{"formula": "ScTiN2", "sg": "P4/mmm", "xc": "RPBE", "energy of formation [eV per atom]": -1.84}
{"formula": "In3B3P5As", "sg": "P3m1", "case": "-2% uniaxial strain along [0001]", "xc": "DFT (PBE)", "mean transverse strain [%]": 0.504}
{"formula": "Cd2Sb2Te5", "sg": "P-3m1", "case": "+1.5% axial strain in the [11-20] direction", "xc": "PBE+D3(BJ)", "remark": "doubtful", "lattice constant c [Å]": 16.53}
{"formula": "Sc2GeSiO7", "sg": "Cm", "xc": "DFT (PBEsol)", "lattice constant a [Å]": 6.462, "lattice constant b [Å]": 8.605, "lattice constant c [Å]": 4.821, "density [g/cm³]": 3.838, "mean distance to the nearest neighbour [Å]": 1.752, "β of the conventional cell [°]": 102.4}
{"formula": "ordered Sc0.5In0.5N", "sg": "R-3m", "case": "+3% axial strain in the [0001] direction", "xc": "DFT (PBE)", "mean transverse strain [%]": -0.514}
{"formula": "ordered ZrS1.5Se0.5", "case": "two-dimensional structure, in-plane strain: +0.8%, biaxial", "xc": "r2SCAN meta-GGA", "electron affinity [eV]": 5.74}
{"formula": "YCl3", "case": "two-dimensional structure", "xc": "rSCAN", "ionization potential [eV]": 8.81}
{"formula": "rutile SnO2", "case": "+2% (110) biaxial strain", "xc": "r2SCAN meta-GGA", "energy relative to the unstrained cell [meV/atom]": 15.59, "mean in-plane stress, positive in tension [GPa]": 9.893}
{"formula": "Au3CuSn4", "sg": "P2/m", "case": "-2% axial strain in the [001] direction", "xc": "r2SCAN meta-GGA", "volume [Å³ per atom]": 21.8}
{"formula": "Pt3Ge", "sg": "Fm-3m", "case": "P = 15 GPa", "xc": "DFT-LDA", "density of states within about 0.2 eV of the Fermi level [states/eV per atom]": 0.560, "mean Fermi velocity [10⁵ m/s]": 6.439}
{"formula": "Al2SeS", "case": "sheet, -1% biaxial strain in its plane", "xc": "r2SCAN meta-GGA", "electron affinity [eV]": 3.87}
{"formula": "Fe2Co2N", "sg": "P4/mmm", "case": "-3.6% (001) biaxial strain", "xc": "WC", "density of states within about 0.2 eV of the Fermi level [states/eV per atom]": 1.026, "spin polarisation near the Fermi level [%]": -32.74, "largest spin moment on one atom [μB]": 1.968}